Computed values

At the DD-RSH-CAM level, Ni_Ga in GaP shows a dNN(Ni–P) at q = 0 of 2.34 angstrom, an off-center distance of the Ni dopant, charge state 0 of 0.10 angstrom, a dNN(Ni–P) at q = -1 of 2.34 angstrom and an off-center distance of the Ni dopant, charge state -1 of 0.10 angstrom.